First-principles data

Within harmonic transition-state theory on RPBE//rev-vdW-DF2, *CCHCHCHCHC + *O → *CCHCHCHCC + *OH on Ir(100) is found to have a log10 k_fwd (s⁻¹ per site, unit coverages) at 200 °C of 2.9, a log10 k_fwd (s⁻¹ per site, unit coverages) at 300 °C of 4.8, a log10 k_fwd (s⁻¹ per site, unit coverages) at 400 °C of 6.2 and a log₁₀(k_−1/s⁻¹), reverse step, per site with θ = 1 for each reacting adsorbate, T = 300 °C of 1.9.
Within r2SCAN ΔSCF on r2SCAN+rVV10 geometries, a C atom (bonded to 3 H and C; one of 8 alike) of intact adsorbed Hf(OiPr)4 on SiO₂ (amorphous, 4.1 surface OH per nm²) (adsorption density 0.34 nm⁻²) (remark: not checked against measurements; one small patch, and a learned potential made the glass; the surface is metastable, as it has a lower form; at best metastable, as a reacted form is lower) is found to have a core-level C 1s binding-energy shift (relative to C bonded to 3 H and C in gaseous Hf(OiPr)4) of -0.21 eV, an initial-state part of the C 1s shift (relative to C bonded to 3 H and C in gaseous Hf(OiPr)4) of 0.26 eV and a final-state (screening) part of the C 1s shift (relative to C bonded to 3 H and C in gaseous Hf(OiPr)4) of -0.47 eV.
A Ge atom (bonded to 3 Si at 2.41 to 2.46 Å; 3.5 Å from the defect's centre; 0.5 Å into the Si0.5Ge0.5 from the interface) at a Si vacancy (charge -2; 2.0 Å into the Si from the interface) in a stack of pseudomorphic Si₀.₅Ge₀.₅ layer on the Si(001) substrate was studied in PBEsol ΔSCF on HSE06 geometries (remark: atoms' shifts narrowly missed their lab check; one small model of the interface), where its Ge 2p core-level shift relative to the same atom in the defect-free structure equals -0.93 eV, its Ge 2p ΔBE, initial-state part (with defect minus without, same atom) equals -0.83 eV and its final-state component of the Ge 2p CLS vs. the same atom in the defect-free cell equals -0.10 eV.
One impact of a neutral 25 eV H atom on clean (100) surface of TiN (incidence along the surface normal, lateral distance 1.08 Å to an N at the top and 1.12 Å to a Ti 0.2 Å below the top, slab temperature 0 K, at peak projectile force) was studied in r2SCAN molecular dynamics (remark: one trajectory, not a mean; leaves out the loss to the electrons, which may be larger), where its force F exerted on the projectile equals 130.3 eV/Å and its internuclear distance between the projectile and the closest N atom equals 0.54 Å.
Within r2SCAN+rVV10, one triplet O2 molecule in ZrO₂ with an amorphous structure (at one cell's bottleneck, in a ring of 4 Zr and 4 O atoms, centred 1.43 Å from the nearest atom of the undisturbed glass, closest contact O to O 2.07 Å, at the transition state) (remark: a learned potential made the glass; the search can miss sites where the gas takes an electron or reacts; for the intact gas, which may also react with the glass; the gas is partly an ion, which semilocal DFT favours; some of the gas's spin passes to the glass; a lower path may be missing) is found to have a q_Bader(molecule) of -0.55 e, a fraction of the free-molecule spin retained on the molecule of 0.65, an internuclear distance of the molecule's bond of 1.325 Å, a maximum host-atom displacement of 0.88 Å and a glass strain energy of 2.04 eV.
A Ga atom (bonded to 4 O; 3.81 Å from the defect) at an O vacancy holding one H (charge +1; as H on metal; the missing O was bonded to 3 Ga; nearest metals Ga at 1.9 Å, Ga at 2.0 Å, Ga at 2.4 Å, Ga at 2.8 Å and Ga at 3.6 Å) in glassy Ga₂O₃ was studied in HSE06 on r2SCAN geometries (remark: such values missed their lab check; a learned potential made the glass), where its ⁷¹Ga QCC (C_Q) equals 29.0 MHz.
An O atom (neighbours Ga at 1.86 Å (which has 4 O), Ga at 1.90 Å (5 O), Ga at 2.13 Å (5 O), Zn at 2.15 Å (3 O); 3.45 Å from the defect) at an O vacancy (charge 0; the missing O was bonded to 2 Ga and 1 Zn; nearest metals Zn at 1.6 Å, Ga at 1.7 Å, Ga at 1.7 Å, Ga at 3.2 Å and Ga at 3.7 Å) in amorphous Ga-Zn oxide (Ga:Zn = 5:1) was studied in r²SCAN (remark: such values missed their lab check; a learned potential made the glass), where its ¹⁷O quadrupolar coupling constant C_Q equals -1.86 MHz and its η_Q equals 0.54.
Within LAK on r2SCAN geometries, an O atom (bonded to 1 In and 3 Zn; 3.68 Å from the defect) at an O vacancy holding one H (charge +1; as H on metal; the missing O was bonded to 1 In and 2 Zn; nearest metals Zn at 1.8 Å, In at 2.1 Å, Zn at 2.4 Å, Zn at 3.4 Å and Zn at 3.5 Å) in amorphous indium-zinc oxide (1:1 In:Zn) (remark: such values missed their lab check; a learned potential made the glass; the structure isn't a minimum in HSE06) is found to have a ¹⁷O quadrupolar coupling constant C_Q of 3.10 MHz.
Within HSE06 on r2SCAN geometries, Si-site In at an a-type TED in CSi in P6₃mc, No. 186 (4H form, slip vector 1/3⟨11-20⟩ on (11̄00), line sense along [0001], best core structure found by energy, defect repeat distance along the line 10.1 Å) (remark: the same calculation in r2SCAN missed its lab check in Si; may not be converged with the cell's size; a better reconstructed core would probably bind less) is found to have a dislocation binding energy of the defect with charge -1, positive if attractive of 3.10 eV and a dislocation binding energy of the defect with charge 0, positive if attractive of 4.09 eV.
Se incorporated on the P sublattice in ordered Ga₀.₇₅Al₀.₂₅P in P4̄3m, No. 215 (alloy with ordered site occupancies) was studied in r2SCAN with HSE06 band edges + a hydrogenic model with r2SCAN's band mass (remark: this method missed its lab check), where its (+1/0) charge transition level above the VBM equals 2.25 eV and its (+1/0) charge transition level below the CBM equals 0.04 eV.
A pair made of an In vacancy and Mo incorporated on the In sublattice in cubic In₂O₃ (q = +1, S = 1/2, 6-fold and 6-fold coordinated In sites with mean O–In distances of 2.18 and 2.19 Å, approximate C1 symmetry) was studied in DD-PBE0 on HSE06 geometries (remark: this charge is never the stable one), where its integrated spin density summed over all In sites equals -0.02 electrons, its integrated spin density summed over all Mo sites equals 0.00 electrons and its integrated spin density summed over all O sites equals 1.02 electrons.
Within HSE06 on r2SCAN geometries, a Ga atom (bonded to 4 O; to 5 O without the defect; 2.42 Å from the defect) at an O vacancy (charge +2; the missing O was bonded to 3 In and 1 Ga; nearest metals In at 2.3 Å, In at 2.4 Å, Ga at 2.4 Å, In at 2.5 Å and Ga at 3.7 Å) in non-crystalline In–Ga–Zn oxide with [In]:[Ga]:[Zn] = 3:2:1 (remark: such values missed their lab check; a learned potential made the glass) is found to have a ⁷¹Ga QCC (C_Q) of 18.3 MHz.